Calculated properties

TlSc3Te5 [C2/m], (100) surface by DFT-r2SCAN → ionization energy 5.0 eV
ZrRhBi [F-43m], (110) surface by DFT-r2SCAN → ionization energy 4.0 eV
trigonal Pb₄La₄Ti₇O₂₄(0001) surface [#147] by DFT-r2SCAN → ionization energy 5.1 eV
hexagonal selenium dioxide(112̄0) surface [#176] by r²SCAN+rVV10 → ionization energy 7.7 eV